{"compound": "low-density amorphous InGaZnO4 (4.75 g/cm³)", "system": "O atom (bonded to 1 In and 2 Ga; 3.37 Å from the defect) at interstitial H (charge +1; as a hydroxyl; nearest metals Ga at 2.5 Å, Ga at 2.5 Å, Zn at 2.6 Å, In at 2.9 Å and In at 3.2 Å)", "method": "DFT (r2SCAN)", "remark": "not checked against measurements; a learned potential made the glass; the structure isn't a minimum in HSE06; without the cell's charged background, about 0.2 eV higher per unit of positive charge; with the core hole its sign may differ", "initial-state O 1s binding-energy shift (relative to its element's mean in the defect-free film) [eV]": 0.27, "initial-state O 1s binding-energy shift (relative to the same atom without the defect) [eV]": 0.08}
{"compound": "a-Ga-Zn-O (cation ratio Ga:Zn = 2:1)", "system": "O atom (bonded to 1 Ga and 2 Zn; 3.43 Å from the defect) at an O vacancy (charge +2; the missing O was bonded to 3 Ga; nearest metals Ga at 2.0 Å, Ga at 2.2 Å, Ga at 2.4 Å, Zn at 3.1 Å and Ga at 3.1 Å)", "method": "DFT (r2SCAN)", "remark": "not checked against measurements; a learned potential made the glass; without the cell's charged background, about 0.2 eV higher per unit of positive charge; with the core hole its sign may differ", "initial-state O 1s binding-energy shift (relative to its element's mean in the defect-free film) [eV]": -0.39, "initial-state O 1s binding-energy shift (relative to the same atom without the defect) [eV]": 0.23}
{"compound": "amorphous form of Ga2O3", "system": "O atom (bonded to 3 Ga; 3.71 Å from the defect) at interstitial H (charge +1; as a hydroxyl; nearest metals Ga at 2.4 Å, Ga at 2.5 Å, Ga at 2.6 Å, Ga at 2.6 Å and Ga at 2.7 Å)", "method": "DFT (r2SCAN)", "remark": "not checked against measurements; a learned potential made the glass; without the cell's charged background, about 0.2 eV higher per unit of positive charge; with the core hole its sign may differ", "initial-state O 1s binding-energy shift (relative to its element's mean in the defect-free film) [eV]": 0.20, "initial-state O 1s binding-energy shift (relative to the same atom without the defect) [eV]": 0.13}